* monoclinic RbLiUBr5 in C2/c: hybrid DFT (HSE06) largest sphere-integrated U moment magnitude 2.79 μB
* tetragonal Tl2CrBr4 in I4/mmm: hybrid DFT (HSE06) largest sphere-integrated Cr moment magnitude 3.58 μB
* YAcCr2O8 in F222: hybrid DFT (HSE06) largest sphere-integrated Cr moment magnitude 0.79 μB
* trigonal lithium hexafluoromanganate(IV) in P-3m1: hybrid DFT (HSE06) largest sphere-integrated Mn moment magnitude 2.55 μB
* norbergite-type Fe3BO6: hybrid DFT (HSE06) largest sphere-integrated Fe moment magnitude 3.93 μB, largest sphere-integrated O moment magnitude 0.14 μB
* cubic Rb4PbPa3O12 in Im-3m: hybrid DFT (HSE06) largest sphere-integrated O moment magnitude 0.12 μB
* tetragonal Ba2LuCu3O6 in P4/mmm: hybrid DFT (HSE06) largest sphere-integrated Cu moment magnitude 0.67 μB
* orthorhombic Li2Co(PO4)F in Pnma: hybrid DFT (HSE06) largest sphere-integrated Co moment magnitude 2.63 μB
* CaCuRhO4 in Imma: hybrid DFT (HSE06) largest sphere-integrated Cu moment magnitude 0.71 μB, largest sphere-integrated Rh moment magnitude 0.56 μB
* monoclinic SrAg2CuF6 in P21/c: hybrid DFT (HSE06) largest sphere-integrated Cu moment magnitude 0.83 μB
* Tl3Cd2VF9 in P-3m1: hybrid DFT (HSE06) largest sphere-integrated V moment magnitude 2.28 μB
* trigonal LiTlNbF6 in P-31c: hybrid DFT (HSE06) largest sphere-integrated Nb moment magnitude 0.50 μB
* orthorhombic K2CoF5 in Pmmm: hybrid DFT (HSE06) largest sphere-integrated Co moment magnitude 3.17 μB, largest sphere-integrated F moment magnitude 0.12 μB
* Mn4SiO4(TeO3)Br2 in P21/m: hybrid DFT (HSE06) largest sphere-integrated Mn moment magnitude 4.25 μB
* C12H10Cl2CuN2O5 in P-1: hybrid DFT (HSE06) largest sphere-integrated Cu moment magnitude 0.68 μB
* BaCoO2Br in Cmcm: hybrid DFT (HSE06) largest sphere-integrated Co moment magnitude 1.73 μB